1. B-type gadolinia: TASK maximum spin magnetic moment on a single atom 6.749 Bohr magnetons
2. Zr₅Sc₃Si (Fmm2): HSE06 formation energy -0.1 eV per atom